According to PBEsol on HSE06 geometries, C on O's site next to Y on Al's site in α-Al2O3 in R-3c (charge 0, spin 1, about C1 symmetry, nucleus: Al with 5 O at 1.84 to 2.02 Å and 1 C at 2.10 Å, 2.1 Å from the atom with the most spin) has a quadrupole coupling eQVzz/h of ²⁷Al of -4.18 MHz and a net spin on the atom (in its Voronoi cell) of 0.056 electrons.
According to DD-PBE0 on HSE06 geometries, a germanium–nitrogen defect pair (Ge_Al–Nᵢ) in wurtzite AlN (charge +1, spin 1/2, about Cs symmetry, nucleus: Al with 4 N at 1.84 to 1.88 Å, 2.54 Å from the atom with the most spin, mean of 2 alike) has a quadrupole coupling eQVzz/h of ²⁷Al of 10.1 MHz and a net spin on the atom (in its Voronoi cell) of 0.025 electrons.